DFT results

According to HSE06 (relaxed in HSE06), H interstitial in an amorphous Ga-Zn mixed oxide (Ga:Zn = 1:5 by moles of metal) (Fermi level at the conduction band edge, relative to ½H2) (remark: a learned potential made the glass; not checked against measurements) has a SD over samples of the formation energy at the ground-state site, q = +1 of 0.14 eV and a standard deviation across samples of the formation energy at the most stable site in charge state -1 (hydride only for charge -1) of 0.30 eV.